[GGA-PBEsol] cubic Li3Bi (Fm-3m): GH = 23.45 GPa, Hill Young's modulus EH = 55.81 GPa, elastic stiffness coefficient c11 = 41.87 GPa, elastic stiffness coefficient c12 = 24.05 GPa, elastic stiffness coefficient c44 = 43.79 GPa
[EAM (force field)] Fe2Co2Ni (I4mm): GH = 53.84 GPa, Hill Young's modulus EH = 145.6 GPa, elastic stiffness coefficient c11 = 181.2 GPa, elastic stiffness coefficient c12 = 153.9 GPa, elastic stiffness coefficient c13 = 156.1 GPa, elastic stiffness coefficient c33 = 187.5 GPa
[SevenNet-0 (machine-learned potential)] Ba4ZrSn3O12 (Im-3m): GH = 83.62 GPa, Hill Young's modulus EH = 209.7 GPa, elastic stiffness coefficient c11 = 255.9 GPa, elastic stiffness coefficient c12 = 85.29 GPa, elastic stiffness coefficient c44 = 82.50 GPa, isotropic Poisson ratio (VRH) = 0.254
[rev-vdW-DF2] w-BN (P63mc): GH = 385.8 GPa, Hill Young's modulus EH = 863.7 GPa, E − E(P-6m2) = 13.97 meV atom⁻¹ [measured: BN (cubic, F-43m): shear modulus = 409 GPa; BN (hexagonal, P63/mmc): Young's modulus = 85.91 GPa (ceramic, 296 K, hot-pressed, anisotropic, parallel direction)]
[PET-OMat-S (machine-learned potential)] InAl2Bi3 (P3m1), same cell size and shape as InAl2Sb3: GH = 16.16 GPa, Hill Young's modulus EH = 44.23 GPa, elastic stiffness coefficient c11 = 80.28 GPa, elastic stiffness coefficient c12 = 45.06 GPa, elastic stiffness coefficient c13 = 40.89 GPa, elastic stiffness coefficient c33 = 91.40 GPa
[SevenNet-l3i5 (machine-learned potential)] Ta2WN3 (R32): GH = 145.8 GPa, Hill Young's modulus EH = 378.4 GPa, elastic stiffness coefficient c11 = 472.8 GPa, elastic stiffness coefficient c12 = 232.5 GPa, elastic stiffness coefficient c13 = 158.3 GPa, elastic stiffness coefficient c33 = 790.1 GPa
[MACE-MPA-0+D3(BJ) (machine-learned potential)] GaScO3 (P3m1): GH = 52.73 GPa, Hill Young's modulus EH = 131.6 GPa, elastic stiffness coefficient c11 = 283.8 GPa, elastic stiffness coefficient c12 = 104.8 GPa, elastic stiffness coefficient c13 = 35.79 GPa, elastic stiffness coefficient c33 = 70.09 GPa
[MEAM (force field)] MnFeCo2 (I-4m2) (remark: not the ground state): GH = 66.00 GPa, Hill Young's modulus EH = 177.8 GPa, elastic stiffness coefficient c11 = 250.4 GPa, elastic stiffness coefficient c12 = 173.2 GPa, elastic stiffness coefficient c13 = 163.4 GPa, elastic stiffness coefficient c33 = 238.8 GPa
[PET-OMAD-S (machine-learned potential)] Ta2CP (P6_3/mmc): GH = 134.6 GPa, Hill Young's modulus EH = 339.6 GPa, elastic stiffness coefficient c11 = 366.8 GPa, elastic stiffness coefficient c12 = 129.6 GPa, elastic stiffness coefficient c13 = 193.8 GPa, elastic stiffness coefficient c33 = 376.1 GPa
[GGA-PBEsol] RuNiSi2 (Pmc2_1): GH = 116.0 GPa, Hill Young's modulus EH = 293.9 GPa, isotropic Poisson ratio (VRH) = 0.267, longitudinal acoustic velocity (polycrystalline average) = 7.153 km/s, transverse sound velocity vt of the polycrystalline aggregate = 4.034 km/s, ΘD (elastic) = 574.5 K
[MACE-MPA-0 (machine-learned potential)] ordered AlP0.75As0.25 (Amm2): GH = 42.40 GPa, Hill Young's modulus EH = 110.7 GPa, isotropic Poisson ratio (VRH) = 0.305, empirical Vickers hardness estimate = 6.402 GPa, longitudinal acoustic velocity (polycrystalline average) = 7.493 km/s, transverse sound velocity vt of the polycrystalline aggregate = 3.969 km/s
[PET-MAD-S 1.6 (machine-learned potential)] InB5N6 (Cm): GH = 169.7 GPa, Hill Young's modulus EH = 414.5 GPa, isotropic Poisson ratio (VRH) = 0.221, longitudinal acoustic velocity (polycrystalline average) = 10.32 km/s, transverse sound velocity vt of the polycrystalline aggregate = 6.172 km/s, ΘD (elastic) = 1023 K